Computed values

With r2SCAN+rVV10 with HSE06 band edges, we obtain for KPrTe2(0001) contacted by MoB2(10-14) (remark: this method failed a lab check: a barrier's change between two metals on one substrate; 4f levels left out) a ΦBn of 1.66 eV and a ΦBp of -0.06 eV.
Calculations on a P2O5/single-layer MoSe2 stack with r2SCAN with hybrid band edges (remark: a learned potential made the glass; this method failed its lab check) yield an Ec(P2O5) - Ec(MoSe2) of 2.018 eV and an Ev(MoSe2) - Ev(P2O5) of 5.092 eV.